DFT results

| Formula | Case | Functional | Remark | log10 of the net rate per site in s⁻¹ at 150 °C, ignoring competing reactions | log10 of the net rate per site in s⁻¹ at 250 °C, ignoring competing reactions | log10 of the net rate per site in s⁻¹ at 350 °C, ignoring competing reactions |
|---|---|---|---|---|---|---|
| amorphous SiO2 with 4.1 OH per nm² | reaction O-H* + Ru(C6H6)(chd) → O-Ru(C6H6)(chd·H)* (Ru(C6H6)(chd) = (benzene)(1,3-cyclohexadiene)ruthenium) at a full inhibitor layer of (dimethylamino)trimethylsilane (bound by SiMe3(NMe2) + H* → SiC3H9* + C2H7N; 2.8 per nm²), 1.45 nm² cell, gas at 10 Pa | transition-state theory on r2SCAN+rVV10 | not checked against measurements; a spectator ligand has slipped on or left its metal; one patch of a glass that a learned potential made; the product can fall back, so it assumes a further step that takes 1 s; the slab has a lower form; with estimated vibrations | -44.3 | -38.8 | -35.0 |